DFT results

the first intermediate on the reaction profile for Al-P bond breaking in water with HCl as the etchant (AlP represented by the AlCl2(H2O)-PH2 cluster) (3 further explicit waters, etchant at 1 mol/L, its parts already together, a path on which the metal first binds the new group; at this point: with the bond whole and no new group other than water on the metal) was studied in ωB97M-V/SMD//B3LYP-D4, where its WBI of the Al–P bond to the leaving group equals 0.48, its IAO net charge q(Al) of the central atom equals 1.09 e and its intrinsic atomic orbital (IAO) charge of the departing phosphorus equals 0.24 e.